First-principles data

At the r²SCAN level, MnNi3Zn4 (Immm) shows a reflectivity (450 nm) of 50 %, a reflectivity (550 nm) of 57 %, a reflectivity (633 nm) of 65 % and a reflectivity (650 nm) of 65 %.
According to r²SCAN, Hf₃NiAu₂Al₃ (P6̄2m) has a reflectivity (450 nm) of 51 %, a reflectivity (550 nm) of 54 %, a reflectivity (633 nm) of 52 % and a reflectivity (650 nm) of 52 %.
At the r²SCAN level, Ba₂AuZn₃Ge₄ (P4̄m2) shows a reflectivity (450 nm) of 54 %, a reflectivity (550 nm) of 49 %, a reflectivity (633 nm) of 47 % and a reflectivity (650 nm) of 46 %.
According to r²SCAN, Ca₂CuSn₃ (Pmm2) has a reflectivity (450 nm) of 47 %, a reflectivity (550 nm) of 52 %, a reflectivity (633 nm) of 46 % and a reflectivity (650 nm) of 46 %.
According to r²SCAN, Sr₃Al₂HfO₉ (P3̄m1) has a reflectivity (450 nm) of 5 %, a reflectivity (550 nm) of 3 %, a reflectivity (633 nm) of 2 % and a reflectivity (650 nm) of 2 %.
According to r²SCAN, Ti₅Nb₂Rh (Fmm2) has a reflectivity (450 nm) of 54 %, a reflectivity (550 nm) of 61 %, a reflectivity (633 nm) of 58 % and a reflectivity (650 nm) of 58 %.
According to r²SCAN, Ca₅Ni₂As (I4/mcm) has a reflectivity (450 nm) of 37 %, a reflectivity (550 nm) of 39 %, a reflectivity (633 nm) of 39 % and a reflectivity (650 nm) of 39 %.
According to r2SCAN+rVV10, Ca₆AuSb₂ (P6̄2m) has a reflectivity (450 nm) of 26 %, a reflectivity (550 nm) of 34 %, a reflectivity (633 nm) of 41 % and a reflectivity (650 nm) of 42 %.
At the r²SCAN level, Ni₂MnGa (Fm3̄m) shows a reflectivity (450 nm) of 39 %, a reflectivity (550 nm) of 51 %, a reflectivity (633 nm) of 43 % and a reflectivity (650 nm) of 43 %.
According to r²SCAN, Zr₂WNi (P4/mmm) has a reflectivity (450 nm) of 53 %, a reflectivity (550 nm) of 59 %, a reflectivity (633 nm) of 59 % and a reflectivity (650 nm) of 59 %.
According to r²SCAN, Ba5Rh2Zn5 (C2/m) has a reflectivity (450 nm) of 50 %, a reflectivity (550 nm) of 51 %, a reflectivity (633 nm) of 54 % and a reflectivity (650 nm) of 54 %.
At the r2SCAN+rVV10 level, maslovite (BiPtTe) shows a reflectivity (450 nm) of 57 %, a reflectivity (550 nm) of 52 %, a reflectivity (633 nm) of 55 % and a reflectivity (650 nm) of 55 %.
At the r²SCAN level, PaPtBe (P6₃/mmc) shows a reflectivity (450 nm) of 50 %, a reflectivity (550 nm) of 53 %, a reflectivity (633 nm) of 57 % and a reflectivity (650 nm) of 58 %.
At the r²SCAN level, IrAuZn (P4/nmm) shows a reflectivity (450 nm) of 59 %, a reflectivity (550 nm) of 63 %, a reflectivity (633 nm) of 65 % and a reflectivity (650 nm) of 65 %.
According to r²SCAN, Co₅Ir₄ (I4/mmm) has a reflectivity (450 nm) of 66 %, a reflectivity (550 nm) of 69 %, a reflectivity (633 nm) of 72 % and a reflectivity (650 nm) of 72 %.
According to r²SCAN, LaNi6Sn6 (Immm) has a reflectivity (450 nm) of 46 %, a reflectivity (550 nm) of 47 %, a reflectivity (633 nm) of 51 % and a reflectivity (650 nm) of 52 %.
According to r²SCAN, Zr₃SnS (Pnma) has a reflectivity (450 nm) of 49 %, a reflectivity (550 nm) of 50 %, a reflectivity (633 nm) of 55 % and a reflectivity (650 nm) of 55 %.
At the r²SCAN level, RbAu₃Tl₄ (P4/mmm) shows a reflectivity (450 nm) of 55 %, a reflectivity (550 nm) of 49 %, a reflectivity (633 nm) of 54 % and a reflectivity (650 nm) of 53 %.
According to r²SCAN, Ti4Sb3 (I-43d) has a reflectivity (450 nm) of 44 %, a reflectivity (550 nm) of 42 %, a reflectivity (633 nm) of 46 % and a reflectivity (650 nm) of 46 %.
According to r²SCAN, HfTiSnC (P6̄m2) has a reflectivity (450 nm) of 50 %, a reflectivity (550 nm) of 47 %, a reflectivity (633 nm) of 47 % and a reflectivity (650 nm) of 47 %.
According to r²SCAN, LaHg2 (P6/mmm) has a reflectivity (450 nm) of 44 %, a reflectivity (550 nm) of 59 %, a reflectivity (633 nm) of 67 % and a reflectivity (650 nm) of 67 %.
According to r²SCAN, Mg₃Ir (P6₃cm) has a reflectivity (450 nm) of 57 %, a reflectivity (550 nm) of 58 %, a reflectivity (633 nm) of 56 % and a reflectivity (650 nm) of 55 %.
At the r²SCAN level, BaCu₂Zn₃ (P6/mmm) shows a reflectivity (450 nm) of 63 %, a reflectivity (550 nm) of 63 %, a reflectivity (633 nm) of 69 % and a reflectivity (650 nm) of 69 %.
At the r²SCAN level, NbPt8Zn2 (C2/m) shows a reflectivity (450 nm) of 63 %, a reflectivity (550 nm) of 61 %, a reflectivity (633 nm) of 61 % and a reflectivity (650 nm) of 61 %.